DFT results

the gas-phase dissociative ionization e⁻ + As(NH2)3 → As(NH2)2⁺ + NH2 + 2 e⁻ by ωB97M-V//ωB97X-D3(BJ) (remark: not checked against measurements) => thermochemical threshold E$_{th}$(0 K) 9.31 eV
gas-phase dissociative electron attachment e⁻ + Ti(MeCp)Cl3 → Ti(MeCp)Cl2 + Cl⁻ by B2GP-PLYP-D3(BJ)//ωB97X-D3(BJ) (remark: not checked against measurements) => thermochemical threshold E$_{th}$(0 K) 0.38 eV
gas-phase dissociative ionization e⁻ + nPrCOOH → CH3CH2CH2CO2 + H⁺ + 2 e⁻, parent molecule: butyric acid by r2SCAN-D4//ωB97X-D3(BJ) => thermochemical threshold E$_{th}$(0 K) 17.87 eV
GaCl(NH$_{2}$)⁺ + Cl + 2e⁻ channel in electron ionization of gaseous GaCl$_{2}$(NH$_{2}$) by PBE0-D3(BJ)//ωB97X-D3(BJ) (remark: not checked against measurements) => thermochemical threshold E$_{th}$(0 K) 11.75 eV
gas-phase dissociative ionization e⁻ + Rh(acac)(C2H4) → Rh(C2H4) + acac⁺ (rearranged) + 2 e⁻, acac: acetylacetonato by ωB97M-V//ωB97X-D3(BJ) (remark: not checked against measurements) => thermochemical threshold E$_{th}$(0 K) 11.65 eV
the gas-phase ion-pair formation e⁻ + Se(SH)2 → Se(SH)⁺ + SH⁻ + e⁻ by B2GP-PLYP-D3(BJ)//ωB97X-D3(BJ) (remark: not checked against measurements; a ground state's spin is unsure) => thermochemical threshold E$_{th}$(0 K) 8.95 eV
AsCl$_{2}$⁺ + O + 2e⁻ channel in electron ionization of gaseous AsOCl$_{2}$ by B2GP-PLYP-D3(BJ)//ωB97X-D3(BJ) (remark: not checked against measurements) => thermochemical threshold E$_{th}$(0 K) 11.73 eV
gas-phase negative-ion formation process IrO + e⁻ → O + Ir⁻ by ωB97M-V//ωB97X-D3(BJ) (remark: not checked against measurements; a ground state's spin is unsure) => thermochemical threshold E$_{th}$(0 K) 3.15 eV